Computed values

We ran r²SCAN on Y5Rh2Ir intermetallic in No. 55 and found that its plasma frequency is 2.39 eV, its rms Fermi velocity is 3.34 ×10⁵ m/s, its resistivity times mean free path is 30.3 ×10⁻¹⁶ Ω m², its lowest plasma frequency is 2.24 eV, its highest plasma frequency is 2.55 eV and its resistivity times mean free path along best axis is 27.9 ×10⁻¹⁶ Ω m².
When wurtzite GaP is calculated with r²SCAN, the bulk modulus is 87 GPa. Experiment gives GaP (zincblende, F-43m) a bulk modulus of 88 GPa.
When CsCuGeF6 in No. 5 is calculated with r2SCAN shifted to the HSE06 gap, the refractive index at 589 nm (at 21° from a) is 1.44, the refractive index at 589 nm (at 20° from c) is 1.46 and the refractive index at 589 nm (along b) is 1.46.
We ran r2SCAN+SOC on PtGa2Cl8 (platinum gallium chloride) in No. 12 and found that its valence spin splitting is 0.00 meV, its valence spin splitting coefficient α is 0.00 eV Å, its conduction spin splitting is 0.00 meV and its conduction spin splitting coefficient α is 0.00 eV Å.
We ran r2SCAN+rVV10 on C13H11NO5 in No. 2 and found that its elastic constant (C24) is -3.0 GPa, its elastic constant (C25) is -0.4 GPa, its elastic constant (C26) is -0.8 GPa, its elastic constant (C34) is 4.9 GPa, its elastic constant (C35) is -1.7 GPa and its elastic constant (C36) is 0.3 GPa.
We ran r²SCAN on Na2HfWO6 (sodium hafnium tungsten oxide) in No. 148 and found that its mean Bader basin volume (Na) is 8.2 Å³, its mean Bader basin volume (Hf) is 9.9 Å³, its mean Bader basin volume (W) is 8.5 Å³ and its mean Bader basin volume (O) is 14.1 Å³.
When LiGaRh4O8 (lithium gallium rhodium oxide) in No. 216 is calculated with r²SCAN, the mean Bader basin volume (Li) is 3.3 Å³, the mean Bader basin volume (Ga) is 9.8 Å³, the mean Bader basin volume (Rh) is 11.5 Å³ and the mean Bader basin volume (O) is 11.6 Å³.
When KNaTl2Cl8 (potassium sodium thallium chloride) in No. 82 is calculated with r2SCAN+rVV10, the electron density of states mass is 0.59 m_e, the effective density of conduction states at 300 K is 1.1e+19 per cm³, the distance to the next conduction band is 0.85 eV, the hole mass is 5.8 m_e, the hole density of states mass is 12 m_e and the effective density of valence states at 300 K is 1.1e+21 per cm³.
When AgMn2Cl8 (silver manganese chloride) in No. 2 is calculated with r2SCAN+U+rVV10, the electron density of states mass is 17 m_e, the effective density of conduction states at 300 K is 1.8e+21 per cm³, the distance to the next conduction band of its spin is 0.39 eV, the hole mass is 8.7 m_e, the hole density of states mass is 11 m_e and the effective density of valence states at 300 K is 9e+20 per cm³.
We ran r²SCAN on Na2TcCl2F4 in C2/m and found that its other spins edge below the valence band top is 0.86 eV and its other spins edge above the conduction band bottom is 0.58 eV.
When NpNb2O8 (neptunium niobium oxide) in No. 12 is calculated with r²SCAN, the nearest neighbours (Np–O) is 1.79 Å and the nearest neighbours (Nb–O) is 1.84 Å.
We ran r2SCAN+rVV10 on TaNiSe2 (tantalum nickel selenide) in No. 14 and found that its formation energy is -0.7 eV per atom.